DFT results

r2SCAN+rVV10 run on amorphous Si3N4 with 4.3 NH2 and 4.3 NH per nm², carrying the product of N-H* + Ru(cymene)(chd) → N-Ru(cymene)(chd·H)*, reaction Ru(cymene)(chd·H)* + H2 → Ru(chd·H)(H2)* + cymene (with the co-reactant's H-H bond parted), 1.16 nm² supercell (remark: crowded by its periodic images; one patch of a glass that a learned potential made; the reference surface relaxed to a lower form; the saddle covers only part of the step; the slab has a lower form; the surface rearranged as it relaxed) finished: Ru-H distance at the transition state (a bond that the reaction forms) = 1.62 Å, Ru-C distance at the transition state (a bond that the reaction breaks, shorter of two) = 2.25 Å, Ru-C distance at the transition state (a bond that the reaction breaks, longer of two) = 2.43 Å, lower bound on the transition state's imaginary frequency = 689 cm-1, zero-point correction to the transition-state energy (relative to the separated reactants) = 0.10 eV